Simulation summary

MoCr2Mn2(1 1 8) surface (I4/mmm, #139) / r2SCAN+rVV10 / WF 3.99 eV